1. SiO$_{2}$/GaN stack with interfaces on the polar GaN faces, Ga atom (bonded to 1 F at 1.76 Å and 3 N at 1.91 to 1.94 Å; bonded to the added F; 0.9 Å into the GaN from the interface at the Ga face (0001) of GaN) at a Ga dangling bond (backed by three N) with added F (charge 0; at the interface at the Ga face (0001) of GaN) in a stack: r2SCAN ΔSCF on HSE06 geometries (remark: atoms' shifts narrowly missed their lab check; one small model of the interface) Ga 2p binding energy minus its average over interior sites of the GaN without the defect -0.27 eV
2. SiH$_{2}$I on the Co/Si-terminated (100) facet of CoSi after preadsorption of 1.9 Cp rings per nm², in-plane cell area 1.56 nm²: r2SCAN+rVV10//rev-vdW-DF2 (remark: the same calculation in rev-vdW-DF2 missed its lab check on clean surfaces; the slab's lower magnetic state isn't used) formation energy E$_{f}$ with respect to gaseous SiH$_{4}$, HI and H$_{2}$ -2.89 eV